| Crystal | Case | Theory | Remark | Share of the conduction band edge on Tl [%] | Spin splitting of the conduction band edge (minority minus majority) [eV] |
|---|---|---|---|---|---|
| Tl-doped 4H-SiC (P6₃mc, 1.3×10²¹ cm⁻³, 2.78% of C sites substituted) | ordered neutral h-site dopants, 4 Si neighbors, undoped-host lattice (r2SCAN), site sym. 3m, w/o SOC | LAK on r²SCAN geometries | not checked against measurements; another form is close in energy, and other methods may prefer it | 6.7 | 0.033 |